According to r2SCAN, monoclinic NiCo2Se4 (C2/m) has a lattice constant a of 12.12 Å, a lattice constant b of 3.536 Å, a lattice constant c of 6.112 Å, a density of 7.139 g/cm³, a mean distance to the nearest neighbour of 2.378 Å and a β of the conventional cell of 119.0 °.

At the LAK level, the Pt-Cu-Al compound PtCu2Al (P4/mmm) shows a density of states within about 0.2 eV of the Fermi level of 0.377 states/eV per atom and a mean Fermi velocity of 6.851 10⁵ m/s.

At the PET-OMat-S (machine-learned potential) level, the Ta-Os compound Ta3Os (Pm-3n) shows a volume of 17.3 Å³ per atom.

At the PET-MAD-S 1.6 (machine-learned potential) level, the Rh-Co-Ni-Al compound Rh6CoNiAl8 (I4/mmm) ((001)-plane biaxial strain: -1.5%) shows an energy relative to the unstrained cell of 5.382 meV/atom and a mean in-plane stress, positive in tension of -4.438 GPa.

According to PBEsol, the calcium vanadium oxide Ca3V2O7 (I4/mmm) has a net moment of 0.01 μB per atom.

According to PBEsol, the Ta-Ag-Cu compound TaAgCu4 (F-43m) (remark: without LO-TO splitting) has a top optical phonon of 373 cm⁻¹.

At the SevenNet-0 (machine-learned potential) level, the Ca-Mg-Ni-Sn compound Ca2MgNi4Sn3 (P-4m2) shows an energy of formation of -0.41 eV per atom.

At the WC level, ZrO2 (P42/nmc) (+2.25% shear strain between [001] and [110]) shows an energy relative to the unstrained cell of 0.753 meV/atom and a shear stress of 0.777 GPa.

According to mBEEF, the zirconium titanium silicide ZrTiSi (P4/nmm) has a density of states within about 0.2 eV of the Fermi level of 0.749 states/eV per atom.

At the PBEsol level, La2AsBi (P4/mmm) shows a lowest optical phonon at the zone centre (negative if imaginary) of 57.50 cm⁻¹.

At the PBEsol0 level, SnGe5SeTe5 (Cm) shows a computed band gap of 1.20 eV.

At the WC level, Nb2MoO8 (Cmm2) (-3.6% uniaxial strain along [010], other dimensions held) shows an energy relative to the unstrained cell of 21.59 meV/atom and a uniaxial stress, positive in tension of -13.73 GPa.

According to vdW-DF2, the calcium iridium aluminum oxide Ca2IrAlO6 (C2/m) (remark: doubtful: it includes the strain energy of another functional's geometry) has an energy of formation of -2.59 eV per atom.

According to r²SCAN-L, the barium tantalum chromium oxide Ba3Ta2CrO9 (P-3m1) (+2% axial strain in the [0001] direction) has a computed band gap of 0.00 eV.

At the EAM (force field) level, the Mg-Zr compound Mg5Zr4 (I4/mmm) shows a shear modulus (Hill average) of 27.81 GPa, a Young's modulus (Hill average) of 74.82 GPa, an elastic constant C11 of 118.8 GPa, an elastic constant C12 of 40.91 GPa, an elastic constant C13 of 78.04 GPa and an elastic constant C33 of 100.7 GPa.

At the EAM (force field) level, the Co-Ag-Cu compound Co3Ag4Cu5 (P3m1) shows a bulk modulus of 125 GPa.